DFT results

Crystal	Symmetry	Case	Method	Result
Ca4AuCu	I422, no. 97	biaxial ε∥ = +2%, (001) plane	vdW-DF3-opt2	calculated band gap 0.00 eV
NaGaAs	C2/m	-3% biaxial strain in the (001) plane	r2SCAN	calculated min. direct gap 1.003 eV
Sc6Sn2N	P-3m1, no. 164	-	MACE-MPA-0 (machine-learned potential)	Hill shear modulus 47.88 GPa; modulus of elasticity (Hill average) 116.6 GPa; elastic stiffness constant C11 143.2 GPa; elastic stiffness constant C12 41.79 GPa; elastic stiffness constant C13 26.43 GPa; elastic stiffness constant C33 144.8 GPa
Ba2SrMgS4	Cmmm, no. 65	-	GW (G0W0 from r²SCAN)	calculated band gap 3.71 eV
ZrPdNiAl	F-43m, no. 216	-	HSEsol	density of states within about 0.2 eV of the Fermi energy 0.576 states/eV per atom; Fermi-surface average of vF 4.491 10⁵ m/s
ScRuCo2C	P4/mmm, no. 123	biaxial ε∥ = -2%, (001) plane	r2SCAN	lowest zone-center optical phonon frequency (negative if imaginary) 137.4 cm-1
Mg3Sn3Zn2O8	P4mm, no. 99	-	r2SCAN	calculated min. direct gap 1.913 eV
MgPb4Te2S2Se	C2/m, no. 12	-	LDA	me* 0.18 m0